Simulation summary

| formula | space group | method | remark | result |
|---|---|---|---|---|
| ordered Mg₀.₅Zn₁.₅PtO₄(021) surface | Cmm2, No. 35 | r2SCAN | may be polar | E_surf 1.6 J m⁻² |
| ZrSi₃S₈ | P2₁, No. 4 | r2SCAN+rVV10 | - | ρ_calc 2.55 g/cm^3; formation energy ΔEcp relative to the most competing phases 21 meV per atom; cohesive energy Ec 4.75 eV/atom |
| CuPt₃AlSn₃Te₄ | P1, No. 1 | rev-vdW-DF2 | - | volume 23 Å^3/atom |
| BaAlON | Cmce, No. 64 | G0W0 from r2SCAN | - | calculated G₀W₀ gap 3.60 eV |